Simulation summary

According to DFT (r2SCAN), Ba3BO4F(111) surface (space group I4/mcm) (remark: perhaps lowered by a distortion) has an E_surf of 0.5 J m-2.

According to Meep, on r2SCAN+U with the gap of HSE06, NiPtO2 (space group Pmna) has a WGP extinction ratio at 365 nm of 14.0 dB and a 365 nm transmittance as a wire-grid polarizer of 76 %.

According to DFT (r2SCAN), ordered Sn0.25Ge0.5Si0.25 (space group I-42d) has a crystal density of 4.92 g/cm3, an energy relative to the most stable decomposition products of 38 meV atom⁻¹ and an atomization energy per atom of 3.88 eV per atom.

At the DFT (r2SCAN) level, ordered Mg0.5Zn0.5S (space group I-42d) shows a formation energy of -1.3 eV per atom.

At the DFT (PBEsol) level, Ba5Nb2O9 (space group I4/mmm) shows a bulk resistivity at room temperature of 25 μΩ-cm.

At the r2SCAN+rVV10 level, Cs2KTlF6 (space group Fm-3m) shows a net spin moment of 0.0 μB/atom.

According to r2SCAN+rVV10, NaSbSeS (space group Cc) has a calculated lowest direct bandgap of 1.36 eV.

According to DFT (r2SCAN), LiCuS (space group F-43m) has a shear modulus of 45 GPa and a Young's modulus of 111 GPa.